SiC adsorbed on the Ir(111) surface was studied in rev-vdW-DF2, where its d(C_ads–Ir_surf), shortest equals 1.95 Å, its d(Si_ads–Ir_surf), shortest equals 2.42 Å and its intra-adsorbate C–Si bond length equals 1.94 Å.